DFT results

monoclinic zirconium(IV) oxide (P2$_1$/c), pair made of a substitutional nitrogen impurity at the oxygen site and a substitutional chlorine impurity at the oxygen site (N$_{\mathrm{O}}$–Cl$_{\mathrm{O}}$), charge +1, spin 1/2, on the O site with 3 Zr at a mean 2.09 Å and the O site with 3 Zr at a mean 2.09 Å, about C1 symmetry, nucleus: Zr with 5 O at 2.05 to 2.19 Å, 1 N at 2.23 Å and 1 Cl at 2.45 Å, 2.23 Å from the atom with the most spin by HSE06 (remark: this charge is never the stable one) -> ⁹¹Zr quadrupole coupling constant C$_Q$ -31.2 MHz, asymmetry parameter η 0.86, net spin within the atom's Voronoi cell -0.011 electrons, l = 0 projected spin population in the atom's PAW sphere -0.003 electrons, p-orbital spin population in the atom's PAW sphere -0.001 electrons, atomic d spin population ρ$_d$ (PAW sphere) -0.010 electrons
ordered Hf$_{0.5}$Zr$_{0.5}$O$_2$ (Pc), pair made of a substitutional scandium impurity at the hafnium site and a substitutional fluorine impurity at the oxygen site (Sc$_{\mathrm{Hf}}$–F$_{\mathrm{O}}$), polar orthorhombic phase, Hf and Zr in alternate (001) planes, charge +1, spin 1/2, on the O site with 2 Hf and 1 Zr at a mean 2.11 Å, about C1 symmetry, nucleus: Zr with 7 O at 2.09 to 2.24 Å, 2.16 Å from the atom with the most spin by DD-PBE0 on HSE06 geometries (remark: a lower, rearranged state exists) -> ⁹¹Zr quadrupole coupling constant C$_Q$ 14.2 MHz, net spin within the atom's Voronoi cell -0.013 electrons